Simulation summary

AlB2-type manganese diboride in P6/mmm was studied in revPBE+D3, where its longitudinal sound speed equals 9.39 km s⁻¹, its shear-wave speed equals 5.74 km s⁻¹ and its Debye temperature equals 960 K. In the lab, MnB2 (P6/mmm) shows a Debye temperature of 632 K (calorimetric, low-temperature specific heat).